DFT results

Compound & Case & Method & Harmonic wavenumber of the guest with the sheet held still (highest mode) [cm-1] & Harmonic wavenumber of the guest with the sheet held still (2nd highest mode) [cm-1] & Harmonic wavenumber of the guest with the sheet held still (3rd highest mode) [cm-1] \\
\hline
one F atom on free-standing monolayer 1H-WS2 with two S vacancies, one in each face and as close as they can be & position: landing site & r2SCAN+rVV10 & 393 & 321 & 292 \\
one O atom on free-standing graphene with a single C vacancy whose 3 rim atoms are replaced by N & where it lands & r2SCAN+rVV10 & 955 & 378 & 240 \\